TASK run on V_Ga near the interface of SiO₂ on the polar faces of Al₀.₂₅Ga₀.₇₅N, 3.2 Å from interface 1 toward the Al₀.₂₅Ga₀.₇₅N bulk, metal-polar (0001) Al₀.₂₅Ga₀.₇₅N/SiO₂ boundary, bonds to 4 N (remark: one site in one model; a broken-symmetry spin state; the same calculation in HSE06 missed its lab check) finished: energy of the +1/0 transition level relative to the valence-band edge of Al₀.₂₅Ga₀.₇₅N = 0.31 eV
HSE06 on r2SCAN+rVV10 geometries run on Mg-Zr co-doped wurtzite GaN with 16.7% Mg and 16.7% Zr on the cation sites, (0001) film, 0% biaxial strain, one Ga₃₂Mg₈Zr₈N₄₈ SQS, lowest-barrier unconstrained switching path found, 48 f.u. (remark: not checked against measurements) finished: transition-state energy for polarization switching, relative to the initial polar state = 83.8 meV per formula unit
HSE06 ΔSCF on r2SCAN geometries run on amorphous In-Ga-O with In:Ga = 3:1, In atom (neighbours O at 2.03, 2.10, 2.10, 2.20 and 2.34 Å; nearest metal Ga at 3.19 Å; 2.36 Å from the defect) at an O vacancy (charge +2; the missing O was bonded to 2 In and 2 Ga; nearest metals Ga at 2.2 Å, Ga at 2.3 Å, In at 2.3 Å, In at 2.4 Å and Ga at 3.6 Å) (remark: not checked against measurements; a learned potential made the glass; without the cell's charged background, about 0.2 eV higher per unit of positive charge) finished: In 3d BE shift vs. mean In BE of the defect-free film = 0.49 eV
r2SCAN run on Os at the Cu/β-Si₃N₄ coincidence phase boundary, (111) plane of Cu against (0001) plane of β-Si₃N₄, area per solute 0.50 nm², supercell with 9:1 surface cells, rotation angle 0°, in-plane strains in Si₃N₄ of -0.3% and -0.3% (remark: not checked against measurements; an idealized interface, with no sites tried inside the Si3N4) finished: solute segregation energy to the lowest-energy site from a substitutional site in bulk Cu (negative if bound) = -0.40 eV
G0W0@ωB97X-D3(BJ)//ωB97X-D3(BJ) run on gaseous GaCl2(OiPr), name: dichloro(isopropoxo)gallium (remark: not checked against measurements) finished: electron binding energy of occupied level 20, numbered downward from the highest with degenerate levels taken together = 27.5 eV, electron binding energy of occupied level 21, numbered downward from the highest with degenerate levels taken together = 27.8 eV, electron binding energy of occupied level 22, numbered downward from the highest with degenerate levels taken together = 27.9 eV, electron binding energy of occupied level 23, numbered downward from the highest with degenerate levels taken together = 31.0 eV
r2SCAN+rVV10//rev-vdW-DF2 run on reaction Ti(N(CH3)2)2Cl2* → Ti(N(CH3)2)2Cl* + Cl* on Al-terminated Al3Ti(110) precovered with 2.9 CH3CH(CH2)CH3 per nm², surface cell area 1.4 nm² (remark: the same calculation in rev-vdW-DF2 missed its lab check on clean surfaces' barriers; the layer rearranges into a higher form than its reference, and a lower one may exist; the barrier may be too high, as the path starts above the reactants' lowest state; the search may have missed a lower arrangement of the layer) finished: activation energy from the adsorbed reactant = 0.74 eV
PBEsol ΔSCF on r2SCAN+rVV10 geometries run on clean m-HfO₂(001), surface Hf atom (bonded to 5 O, and to N of the adsorbate; 0.9 Å below the adsorbate-free surface's top heavy atom) beside intact adsorbed N2O, surface coverage 0.95 nm⁻² (remark: its lab check passed, but had no case like this; the surface is metastable, as it has a lower form; less sure for a transition metal in a compound) finished: XPS chemical shift of Hf 4f7/2 from the substrate component = 0.31 eV
PBEsol run on Co diffusion along the Σ9 (114)[11̄0] STGB in fcc Cu (remark: the same calculation in r2SCAN missed its lab check) finished: ΔE_seg (reference: most stable solute site in bulk Cu, negative = segregation favored) = 0.02 eV
r2SCAN run on substitutional Al at a Si site of the coincidence interface joining Si-terminated NiSi₂(111) to N-terminated TiN(111), area per solute 0.88 nm², supercell with 7:12 surface cells, rotation angle 10.9°, in-plane strains in TiN of -2.8% and -2.8% (remark: not checked against measurements; an idealized interface, with no sites tried inside the TiN) finished: min E_seg vs. substitutional solute in bulk NiSi₂ (E_seg < 0: segregation favored) = 0.07 eV
PBEsol on HSE06+D3(BJ) geometries run on monolayer WS₂ capped with amorphous HfO₂, O vacancy (charge +2; 6.2 Å into the amorphous HfO2 from the interface; nearest its centre are O at 2.3 Å, O at 2.3 Å and O at 2.4 Å) in a stack (remark: atoms' shifts narrowly missed their lab check; one small model of the interface; includes a wider rearrangement of the stack) finished: defect-induced ΔEB(O 1s) (initial state, one atom 3.5 Å from the defect center, higher of 2 distinct values there) = 0.81 eV, mean defect-induced chemical shift of the oxygen 1s binding energy (initial state, 2 atoms at 3.6 Å from the defect centre) = 0.37 eV, defect-induced initial-state ΔEB(Hf 4f) for one atom at a distance of 3.6 Å from the defect center = 0.09 eV, defect-induced initial-state ΔEB(Hf 4f) for one atom at a distance of 3.8 Å from the defect center = 0.60 eV
ωB97X-V run on product complex of the vapor-phase ligand redistribution WOF₄ + AlI₃ → WOF₃I + AlFI₂, spin multiplicity 1 finished: Al–F distance (bond formed in the reaction) = 1.76 Å, Mayer bond order of the Al–F bond formed in the reaction = 0.73
B3LYP-D4/C-PCM with no outer waters run on [Ru(C₁₀H₁₂N₂O₈)(OH)]²⁻(aq), octahedral, doublet, ligand bound by 2 amine N and 3 carboxyl O; ligand, in any protonation state: ethylenediaminetetraacetate finished: shortest Ru–ligand bond distance among the carboxyl O donors = 2.023 Å, longest bond distance between Ru and a carboxyl O of the ligand = 2.118 Å, shortest Ru–N bond length to the ligand's amine N donors = 2.110 Å, maximum Ru–N_amine distance = 2.134 Å, Ru–OH distance = 1.982 Å
r2SCAN+rVV10 with HSE06 band edges + a hydrogenic model with r2SCAN's band mass run on CdTe, Cuᵢ defect (remark: a lower state may be missing; spin-orbit coupling matters here, and is left out; less sure for a partly filled d or f shell) finished: transition level ε(+/0) measured from the VBM = 1.56 eV, transition level ε(+/0) measured down from the CBM = 0.01 eV
r2SCAN+rVV10 run on AsH₃/Ta(110), clean surface, coverage 0.81 per nm², reacted: split into As (on Ta) and 3 × H (on Ta), 3 As-H bonds opened finished: d_min(As_ads-Ta_surf) = 2.53 Å, d_min(H_ads-Ta_surf) = 1.99 Å
r2SCAN+rVV10 run on free-standing defect-free H-phase MoS₂ monolayer with one Pt adatom, at 6% biaxial tensile strain, at the first-order saddle point of the penetration path finished: normal distance to the central plane of the 2D layer = 1.21 Å, Bader charge of Pt = -0.13 e, m_Hirshfeld(Pt) = 0.05 μ_B, total magnetic moment = 2 μ_B, closest Pt–S distance = 2.27 Å, closest Pt–Mo distance = 2.50 Å
r2SCAN+rVV10 run on polar o-HfO₂ with 6.25% of the cations replaced by Sr and 3.12% of the O sites left vacant as compensation, coherent with the (111) plane of the polar phase at +2% biaxial strain, in its own most stable orientation, one SQS supercell (Hf₃₀Sr₂O₆₂) (remark: not checked against measurements; the best-oriented polar phase is strongly distorted) finished: short lattice constant of the pseudocubic cell = 5.067 Å, median of the three pseudocubic lattice parameters = 5.135 Å, maximum pseudocubic lattice parameter = 5.255 Å